Simulation summary

crystal; system; method; mean linear lattice strain if the cell were freed [%]; linear lattice strain per dopant density [Å³]
GaSb (F-43m) with Sn on 3.12% of the Sb sites (5.5×10²⁰ cm⁻³); periodic array of neutral dopants, at the undoped r2SCAN+rVV10 lattice; r2SCAN; -0.007; -0.12